Simulation summary

formula, space group, method, formation energy per atom [eV atom⁻¹]
Hg2Pb3SeTe4, R-3m, LDA, -0.26